Computed values

At the r²SCAN+SOC level, TaVTi4Ga2 [I4/mmm] (-2% biaxial strain in the (001) plane) shows a mean density of states in a window of roughly ±0.2 eV centred on EF of 0.927 states/eV per atom, a maximum local spin moment of 1.834 μB and a largest single-atom μ_orb (magnitude) of 0.017 μB.
At the SevenNet-l3i5 (machine-learned potential) level, tetragonal Sc4PdHg [P4/mmm, No. 123] shows an elastic stiffness c44 of 20.61 GPa, a ν_VRH of 0.384, a vL (polycrystal) of 3.685 km s⁻¹, a S-wave velocity of the polycrystalline material of 1.598 km s⁻¹ and a Debye temperature from elastic constants of 193.8 K.